Compound	Case	Theory	Remark	H binding energy relative to interstitial H 6.3 Å into a-In3GaZn2O8, positive if bound, E_F at the VBM of a-In3GaZn2O8 [eV]	E_b(H) referenced to H interstitial 6.3 Å inside a-In3GaZn2O8, bound > 0, E_F = midgap of a-In3GaZn2O8 [eV]	E_bind (> 0 if bound) relative to interstitial H 6.3 Å into amorphous In3GaZn2O8, E_F at CBM (a-In3GaZn2O8) [eV]
oxygen vacancy with incorporated hydrogen near the interface between amorphous HfO2 and the amorphous In3GaZn2O8 beneath it	d_int = 6.4 Å (in a-In3GaZn2O8, from interface #1)	HSE	one site in one model; a lower structure may be missing; the passivant doesn't stay bonded at the defect; a nearby site is lower; a lower state of another sort isn't counted; not checked against measurements	-0.33	-0.33	-0.33